Computed values

formula & symmetry & theory & result \\
\hline
Ni$_{3}$Sn & P6$_{3}$/mmc & r2SCAN & elastic shear modulus 75 GPa; modulus of elasticity in tension 199 GPa \\
Th$_{3}$Te & P4/nmm & r2SCAN & elastic shear modulus 15 GPa; modulus of elasticity in tension 42 GPa \\
Rb$_{4}$Zr$_{5}$O$_{12}$ & R-3 & r2SCAN+rVV10 & elastic shear modulus 34 GPa; modulus of elasticity in tension 89 GPa \\
LiRuAl$_{2}$ & P4/mmm & r2SCAN & elastic shear modulus 85 GPa \\